Computed values

Q: What does r2SCAN+rVV10 give for the LaRh₂(100)/TiAl₃(001) interface?
A: The work of separation is 4.16 J/m², the shortest distance across is 2.44 Å and the contact potential is -0.29 eV.